PBEsol on HSE06 geometries run on wurtzite gallium nitride, Ni interstitial (Ni_i), charge +1, spin 1/2, about Cs symmetry, nucleus: Ga with 4 N at 1.90 to 2.10 Å and 1 Ni at 2.31 Å, 2.31 Å from the atom with the most spin, mean of 2 alike (remark: the sign means little, as η is near 1) finished: quadrupole coupling eQVzz/h of ⁶⁹Ga = 33.5 MHz
r²SCAN on HSE06 geometries run on monoclinic IGZO in P2/m, #10, In-site vacancy (V_In), Ga and Zn ordered in rows, charge 0, spin 1/2, on the In site with 6 O at a mean 2.19 Å, about C1 symmetry, nucleus: Ga with 4 O at 1.80 to 1.97 Å, 2.31 Å from the atom with the most spin (remark: the state is in doubt) finished: quadrupole coupling eQVzz/h of ⁶⁹Ga = 32.5 MHz, net spin on the atom (in its Voronoi cell) = -0.002 electrons
DD-PBE0 on HSE06 geometries run on beta-Ga2O3 in C2/m, interstitial N, charge +2, spin 1/2, about C1 symmetry, nucleus: Ga with 6 O at 1.90 to 2.05 Å, 2.77 Å from the atom with the most spin finished: quadrupole coupling eQVzz/h of ⁶⁹Ga = 7.76 MHz, net spin on the atom (in its Voronoi cell) = 0.014 electrons